First-principles data

compound	case	method	remark	shortest distance from the molecule's O to the surface's H [Å]	height of the precursor's Ru above the undisturbed layer's top heavy atom [Å]	net Bader charge of the adsorbed molecule [e]
amorphous Si3N4 film surface with NH2 and NH site densities of 4.3 and 4.3 nm⁻², respectively	RuO4 adsorbed on a full inhibitor layer of trichloro(propyl)silane (bound by Si(nPr)Cl3 + H* → SiC3H7Cl2* + HCl; 2.6 per nm²), less one molecule per cell,, in-plane cell area 1.16 nm²	r2SCAN+rVV10	one patch of a glass that a learned potential made; the slab has a lower form	2.07	-2.1	-0.26